Crystal & Case & Theory & Remark & Result \\
\hline
α-SnO & Al interstitial & DD-RSH-CAM & this charge state isn't settled & nearest-neighbour Al–O distance, charge state +2 1.83 angstrom \\
ferroelectric Ta$_2$Bi$_2$SrO$_9$ & Al replacing Sr & DFT-HSE06 & - & nearest-neighbour Al–O distance, charge state +1 1.85 angstrom; off-center displacement of Al (charge state +1) 1.21 angstrom \\